Calculated properties

formula	system	method	remark	result
sapphire (Al<sub>2</sub>O<sub>3</sub>)	Br replacing O (BrO)	r2SCAN	this charge state isn't settled	nearest-neighbor Br-Al distance (charge state 0) 2.20 Å; Br off-site displacement, q = 0 0.21 Å
Al1 N1	Br replacing N (BrN)	r2SCAN	this charge state isn't settled	nearest-neighbor Br-Al distance (charge state 0) 2.33 Å; Br off-site displacement, q = 0 0.11 Å; nearest-neighbor Br-Al distance (charge state -1) 2.34 Å; Br off-site displacement, q = -1 0.08 Å